First-principles data

formula & system & functional & remark & adsorption energy E_ads prior to reaction, with negative values for exothermic adsorption [eV] & reaction energy at infinite separation of both reactants and products [eV] & reaction energy to the adsorbed products, referenced to the separated reactants, excluding desorption [eV] & E_des of the gaseous product [eV] \\
\hline
α-cristobalite SiO2(101) with 4.9 F per nm² & etch step (*O)SiF3 + F(g) → *O• + SiF4(g) (F• breaking the last Si-O back bond, from the Si side; once the site has reacted with 2 HF), 1.63 nm² cell & HSE06-D3(BJ)//r2SCAN+rVV10 with a ωB97M-V cluster correction & not checked against measurements & -0.06 & -0.52 & -0.88 & 0.36 \\